HfNi2B2 (space group I4/mmm, No. 139) by DFT-r2SCAN -> density of states N(E) averaged over approximately E_F ± 0.4 eV 0.510 states/eV per atom
Pt5S2Se6Te2 (space group P1, No. 1) by HSEsol -> density of states N(E) averaged over approximately E_F ± 0.4 eV 0.169 states/eV per atom
MgPtAu6 (space group C2/m) by DFT-HSE06 -> density of states N(E) averaged over approximately E_F ± 0.4 eV 0.262 states/eV per atom
V2MoB6 (space group P6/mmm, No. 191), neutral missing vanadium atom (Va_V), 54 atoms per supercell by DFT-r2SCAN -> density of states N(E) averaged over approximately E_F ± 0.4 eV 0.381 states/eV per atom
NbSe2 (space group P6_3/mmc, No. 194) by GFN1-xTB (tight binding) (remark: doubtful: it relaxed to a cell whose proportions differ from the given one's by over 8%) -> density of states N(E) averaged over approximately E_F ± 0.4 eV 0.998 states/eV per atom
ScZn2 (space group P63/mmc), neutral Zn vacancy (12-fold site), 36-atom cell by DFT (LDA) -> density of states N(E) averaged over approximately E_F ± 0.4 eV 0.893 states/eV per atom
TiMo2Al (space group F-43m, No. 216) by DFT-HSE06 -> density of states N(E) averaged over approximately E_F ± 0.4 eV 0.744 states/eV per atom
Ti2Ni2Sn (space group P4_2/mnm, No. 136) by GAM -> density of states N(E) averaged over approximately E_F ± 0.4 eV 0.697 states/eV per atom
Zr2Ti2MoC4 (space group Cm, No. 8) by AM05 -> density of states N(E) averaged over approximately E_F ± 0.4 eV 0.460 states/eV per atom
MnFe3B4 (space group Pmm2, No. 25), neutral oxygen in an interstitial position (O_i), 32 atoms per supercell by DFT-PBEsol -> density of states N(E) averaged over approximately E_F ± 0.4 eV 0.720 states/eV per atom, spin polarisation near the Fermi level -27.71 %, total spin magnetic moment of the cell 17.07 μ_B, maximum atom-resolved spin moment 1.662 μ_B
ZrTi2PdSi4 (space group Pm), Ge substituting for Si (next to 2 Pd, 2 Si and 4 Ti), 6.25% Ge by DFT-PBEsol -> density of states N(E) averaged over approximately E_F ± 0.4 eV 0.479 states/eV per atom
Fe11Si5 (space group Pm-3m), Cu substituting for Si (site 2 of 3), 1 in 10 by DFT-HSE06 -> density of states N(E) averaged over approximately E_F ± 0.4 eV 0.347 states/eV per atom, spin polarisation near the Fermi level -33.18 %, total spin magnetic moment of the cell 57.18 μ_B, maximum atom-resolved spin moment 3.070 μ_B
Y8Pt3PSe4 (space group R-3m) by MS-PBEl -> density of states N(E) averaged over approximately E_F ± 0.4 eV 0.616 states/eV per atom
Ti3Nb3Al10 (space group Cmmm) by DFT-HSE06 -> density of states N(E) averaged over approximately E_F ± 0.4 eV 0.363 states/eV per atom
Ca2IrPt3Si4 (space group P-4m2) by DFT-r2SCAN -> density of states N(E) averaged over approximately E_F ± 0.4 eV 0.335 states/eV per atom
Ge5Si3C6 (space group P1, No. 1) by DFT-PBEsol -> density of states N(E) averaged over approximately E_F ± 0.4 eV 0.113 states/eV per atom
MgSc2Au (space group P4/mmm, No. 123), substitutional silver on the magnesium site (Ag_Mg), 25% Ag-doped by vdW-DF-C09 -> density of states N(E) averaged over approximately E_F ± 0.4 eV 0.773 states/eV per atom
SrNi4In2 (space group I4/mcm, No. 140) by DFT-PBEsol -> density of states N(E) averaged over approximately E_F ± 0.4 eV 0.897 states/eV per atom
ZrNi3Ge2Si2 (space group Pm) by DFT (LDA) -> density of states N(E) averaged over approximately E_F ± 0.4 eV 0.412 states/eV per atom
LaCo3Ga2 (space group P6/mmm, No. 191) by AM05 -> density of states N(E) averaged over approximately E_F ± 0.4 eV 1.104 states/eV per atom, spin polarisation near the Fermi level -37.76 %, maximum atom-resolved spin moment 0.923 μ_B
MgSc2Zn (space group P4mm, No. 99), neutral missing magnesium atom (v_Mg), 32 atoms per supercell by DFT-r2SCAN -> density of states N(E) averaged over approximately E_F ± 0.4 eV 0.980 states/eV per atom
orthorhombic Cu2GeSe3 (space group Imm2, No. 44) by HISS -> density of states N(E) averaged over approximately E_F ± 0.4 eV 0.028 states/eV per atom
La2Pd3CuAl4 (space group P-4m2) by rev-vdW-DF2 -> density of states N(E) averaged over approximately E_F ± 0.4 eV 0.736 states/eV per atom
Rh5GaS8 (space group F222) by DFT-r2SCAN -> density of states N(E) averaged over approximately E_F ± 0.4 eV 0.330 states/eV per atom